With r²SCAN, we obtain for the (110) surface plane of tetragonal MoMn$_{2}$Al intermetallic (space group P4/mmm) (4.2-Å-thick slab) (remark: doubtful) a magnetic moment per atom of 1.28 Bohr magnetons per atom.